With r2SCAN meta-GGA, we obtain for the (0 0 1) facet of NiCoAs2S2 in #4 a ΔE_ads of undissociated NH3 at the r²SCAN level of -0.99 eV.
With r²SCAN+rVV10, we obtain for ZnIn2SnSb4 in #121 a bulk modulus B of 48 GPa.
With r2SCAN meta-GGA, we obtain for an isolated Be solute atom in nickel monosilicide in #59 an E_sol(Be) of -0.42 eV, a solution energy of Be at the solubility limit of 0.20 eV and a ΔV_rel(Be) of -4.4 Å^3.
Calculations on Ba5Sb2O2 in #62 with the study of doping limits (r²SCAN, against HSE06's band edges) yield an E_F − E_V at the p-type doping limit of 0.43 eV and an n-type doping limit (E_CBM − E_F) of -0.16 eV.